First-principles data

We ran DFT-PBE on AgLiS in F-43m and found that its volume is 18.1 Å³ per atom.
When a neutral Y vacancy (V_Y) in YNi2Ge2 in I4/mmm (calculated in a cell of 25 atoms) is calculated with DFT-PBE, the density of states within about 0.4 eV of the Fermi level is 0.699 states/eV per atom.
When a neutral C vacancy in Nb3CN2 in P-6m2 (24-atom cell, from the pure elements) is calculated with MACE-MPA-0 (machine-learned potential), the formation energy is 1.17 eV.
We ran DFT (r2SCAN) on a neutral Zn-on-Mg antisite defect (Zn_Mg) in ordered Mg0.5Zn0.5Ag3 in P4/mmm (vs. pure elements, 32 atoms/cell) and found that its formation energy is 0.52 eV.
When Sb substituting for Ge in ThNi2Ge2 in I4/mmm (under +0.75% of biaxial strain in the (001) plane (on the ordered crystal's own axes), 25% Sb) is calculated with DFT-PBEsol, the density of states within about 0.4 eV of the Fermi level is 0.507 states/eV per atom.
When a (010) film of Zr3RuW2Si3 (about 12 Å thick ({10-10} on the underlying hexagonal axes), with Ti for the outermost Si) is calculated with DFT (r2SCAN), the work function is 3.67 eV.
We ran PBE+D3(BJ) on a (100)-oriented MgPbO2 surface in P4/nmm (6.0 Å thick layer) and found that its ionization potential is 4.57 eV.
When a (110)-oriented fluorite-type Al2Cu surface in Fm-3m (10.2 Å thick layer) is calculated with PBE+D3 (remark: doubtful: it includes the strain energy of another functional's geometry), the surface energy is 1.56 J/m².
When the (11-20) surface of SrCd2Sb2 in P-3m1 (4.8 Å film) is calculated with DFT-PBE, the calculated smallest direct gap is 1.295 eV.
When Al2GaSe2S in Cm is calculated with HSE06@PBE, the calculated band gap is 1.89 eV.
We ran DFT-PBE on Lu on the Y site (Lu_Y) in YAuGe in Cmc21 (1 out of 8) (remark: doubtful) and found that its density of states within about 0.4 eV of the Fermi level is 0.185 states/eV per atom.
We ran DFT-PBEsol on PtNiGeSi in Pmc21 and found that its volume is 14.0 Å³ per atom.